{"compound": "orthorhombic ScAlN₂ (010)", "space_group": "Pna2₁", "system": "3.4 Å thick", "method": "HSE", "ionization potential [eV]": 5.0}
{"compound": "trigonal HfZrCN (112̄0)", "space_group": "P3m1", "system": "8.0 Å thick", "method": "GGA-PBE", "work function [eV]": 3.4}
{"compound": "W2MoS6", "system": "Bi substituting for W (site 1 of 2) in a sheet, 25% Bi", "method": "HSE03", "calculated gap between filled and empty levels [eV]": 0.000}
{"compound": "Hf2Sn2SeS3Te4", "system": "sheet", "method": "GGA-PBE", "density of states within about 0.4 eV of the Fermi level [states/eV per atom]": 0.243, "energy of mixing from HfSnSe2Te2 and HfSnS2Te2 as such sheets [meV/atom]": -1.707}